Computed values

MgSb2O6 in P42/mnm by PBEsol → hole effective mass m_h* harmonically averaged over directions 1.452 mₑ
HfTiO4 in Pmmm by PBE → hole effective mass m_h* harmonically averaged over directions 2.337 mₑ
GeSiS2Se2 in P1, ordered P1 structure with 58% unlike-atom pairs by optB88-vdW (remark: doubtful) → hole effective mass m_h* harmonically averaged over directions 1.289 mₑ
GaAl2As3 in Imm2, external pressure of 4.5 GPa by LDA → hole effective mass m_h* harmonically averaged over directions 0.211 mₑ